Within PBEsol, hexagonal Co [#194] ([2-1-10] tensile test at a constant confining pressure of 4 GPa, other stresses relaxed, stress and strain measured from the hydrostatically compressed state) is found to have a distance between the Co-Co neighbours that the load stretches most (at 0% tensile strain) of 2.445 Å, a distance between the Co-Co neighbours that the load stretches most (at 1% tensile strain) of 2.469 Å, a distance between the Co-Co neighbours that the load stretches most (at 2.5% tensile strain) of 2.506 Å, a distance between the Co-Co neighbours that the load stretches most (at 5% tensile strain) of 2.567 Å, a distance between the Co-Co neighbours that the load stretches most (at 6.2% tensile strain) of 2.598 Å and a distance between the Co-Co neighbours that the load stretches most (at 7.5% tensile strain) of 2.628 Å.